First-principles data

DFT-LDA run on Ag2In (space group No. 62), (0 1 0) surface, d_slab = 4.2 Å finished: work function Φ = 4.4 eV
r2SCAN meta-GGA run on MgRhSi2 (space group No. 63), (0 1 0) surface, d_slab = 17.9 Å finished: work function Φ = 3.5 eV
r2SCAN meta-GGA run on FePt2 (space group No. 139), (0 0 1) surface, d_slab = 11.3 Å finished: work function Φ = 5.1 eV
r2SCAN+rVV10 run on Co4GaSe8 (space group No. 216), (0 0 1) surface, d_slab = 5.0 Å finished: work function Φ = 5.2 eV